A (010)-oriented surface of ScAlN<sub>2</sub> (space group C2/m) (7.6 Å film) was studied in SevenNet-0 (machine-learned potential), where its specific surface energy equals 2.38 J/m².
A Ge dopant on a Si site (6-fold site) in gamma-silicon nitride (1 in 12) was studied in MACE-MPA-0 (machine-learned potential), where its energy of substitution equals 2.78 eV.
Within PW91, an isolated sheet of ZrTeSe is found to have an electron work function of 5.01 eV.
The (11-20) surface of GaAlP2 (space group P3m1) (7.8 Å film) was studied in PBE+D3(BJ) (remark: doubtful: it includes the strain energy of another functional's geometry), where its specific surface energy equals 0.98 J/m².
CdZn<sub>2</sub>S<sub>2</sub>Se (space group I-4m2) was studied in DFT-LDA (remark: doubtful: it includes the strain energy of another functional's geometry), where its ΔE<sub>f</sub> equals -0.74 eV atom⁻¹.
The (100) surface of WMoSi4 (space group Cmmm) (4.6 Å film) was studied in r²SCAN, where its electron work function equals 4.20 eV.
A (11-20)-oriented surface of cesium monoxide (space group R-3m) (6.4 Å film) was studied in r²SCAN, where its IP equals 2.18 eV.
When ZrSiO4 (phase not stated) is measured, the band gap is 6.5 eV (approximate). Within HSE, zirconium orthosilicate (space group P321) is found to have a computed band gap E<sub>g</sub> of 6.27 eV.
An isolated sheet of TiZr<sub>2</sub>S<sub>6</sub> was studied in GGA-PBEsol, where its average nearest-neighbor distance equals 2.471 angstrom, its distance between the outermost atomic planes equals 2.967 angstrom, its a-axis lattice constant equals 3.549 angstrom, its lattice parameter b equals 18.41 angstrom and its average distance from Zr to its 6 nearest neighbors equals 2.537 angstrom.
Measurements on CeO2 (Fm-3m) find a mean surface energy of 1.16 J/m² (surface enthalpy, anhydrous surface, averaged over facets, calorimetry on nanoparticles). A (111)-oriented surface of ceria (cerium(IV) oxide) (space group Fm-3m) (9.3 Å film) was studied in MACE-MPA-0 (machine-learned potential), where its specific surface energy equals 0.58 J/m².
Within HSE06@PBE, Li<sub>2</sub>LuCl<sub>5</sub> (space group I4/m) is found to have a computed smallest direct gap of 6.460 eV.
An isolated sheet of Mo<sub>2</sub>SeS<sub>3</sub> was studied in HSE (remark: doubtful: it includes the strain energy of another functional's geometry), where its ΔE<sub>mix</sub> vs. isostructural 2D MoS<sub>2</sub> and 2D MoSe<sub>2</sub> equals 2.341 meV atom⁻¹.
A (100)-oriented surface of Zn<sub>3</sub>SSe<sub>2</sub> (space group Cmc2<sub>1</sub>) (5.9 Å film) was studied in HSE06@PBE, where its electron affinity equals 3.25 eV.
A (001)-oriented surface of Al<sub>4</sub>SiO<sub>8</sub> (space group C2/m) (14.8 Å film) was studied in GGA-PBEsol, where its IP equals 6.58 eV.
CsCrP2Te7 (space group C2) was studied in GGA-PBE, where its ΔE<sub>f</sub> equals -0.13 eV atom⁻¹.
Within DFT-LDA, a neutral Be monovacancy (site 1 of 3) in Be<sub>3</sub>Cu (space group C2/m) (24-atom cell) is found to have an average outward displacement of the defect's nearest neighbors of -0.029 angstrom and a largest displacement magnitude among host-lattice atoms of 0.199 angstrom.